wurtzite-derived beta-CuGaO2, -2.4% uniaxial deformation along [001] by mBEEF => onset of strong absorption (10 per μm) 2.409 eV, reflectance at 589 nm 15.64 %, refractive index at 589 nm 2.225, extinction coefficient at 589 nm 0.387, refractive index at 193 nm 1.901, extinction coefficient at 193 nm 0.690
NbSn2Te6 in C2/m by TM => density of states within about 0.2 eV of the Fermi level 0.495 states/eV per atom
Zr3Pt2Si4 in C2/m, -0.75% equibiaxial strain in (010) by r2SCAN => lattice constant a 9.864 Å, lattice constant b 4.075 Å, lattice constant c 7.901 Å, density 8.621 g/cm³, mean distance to the nearest neighbour 2.489 Å, shortest distance from Pt to its first shell of neighbours 2.329 Å
CuWO3F2 in P2_1/m by r2SCAN => shortest distance from O to its first shell of neighbours 1.762 Å, longest distance from O to its first shell of neighbours 1.905 Å
Ag2HgSiSeTe3 in Cm, ordered Cm structure with 50% unlike-atom pairs by TPSS (remark: doubtful: it includes the strain energy of another functional's geometry) => energy of formation 0.00 eV/atom
InGa4P2As3 in Imm2, -2% uniaxial deformation along [010] by SG4 => mean electron mass 0.05 m_e
Cs2NaAgF6 in Fm-3m by PBEsol => volume 17.2 Å³/atom
La3Rh2InGa2 in Amm2 by HSE06 => energy of formation -0.77 eV/atom
RuIr3O8 in Immm, -1% equibiaxial strain in (100) by r2SCAN => longest distance from Ir to its first shell of neighbours 1.999 Å, strain normal to the (100) plane 0.649 %
Sr2Rh2Fe in Immm by PET-OMat-S (machine-learned potential) (remark: not the ground state) => lowest optical phonon at the zone centre (negative if imaginary) 91.17 cm⁻¹
MgC2 in P4_2/mnm, +3% equibiaxial strain in (100) by HLE17 => mean electron mass 0.52 m_e
HfVMo2N4 in P3m1, -1% equibiaxial strain in (0001) by SevenNet-0 (machine-learned potential) => energy relative to the unstrained cell 3.210 meV/atom, mean in-plane stress, positive in tension -4.873 GPa